Simulation summary

| compound | system | theory | remark | result |
|---|---|---|---|---|
| 5-layer stack of WS2 in AbA CaC AcA BaB AbA stacking | sites lettered from the bottom, anions in capitals | optB86b-vdW | not checked against measurements | site-averaged electrostatic potential difference φ_2 − φ_1 (layers indexed bottom to top) 63.7 mV; site-averaged electrostatic potential difference φ_3 − φ_2 (layers indexed bottom to top) 0.7 mV; site-averaged electrostatic potential difference φ_4 − φ_3 (layers indexed bottom to top) 56.9 mV; site-averaged electrostatic potential difference φ_5 − φ_4 (layers indexed bottom to top) -7.3 mV |
| stack of 5 WSe2 monolayers arranged as AbA BaB AcA BaB AbA | sites lettered from the bottom, anions in capitals | r2SCAN+rVV10 | not checked against measurements | site-averaged electrostatic potential difference φ_2 − φ_1 (layers indexed bottom to top) 6.8 mV; areal density of electrons transferred upward from layer 1 to layer 2 -0.11 ×10¹² cm⁻²; site-averaged electrostatic potential difference φ_3 − φ_2 (layers indexed bottom to top) -46.4 mV; areal density of electrons transferred upward from layer 2 to layer 3 1.46 ×10¹² cm⁻²; site-averaged electrostatic potential difference φ_4 − φ_3 (layers indexed bottom to top) 46.4 mV; areal density of electrons transferred upward from layer 3 to layer 4 -1.46 ×10¹² cm⁻² |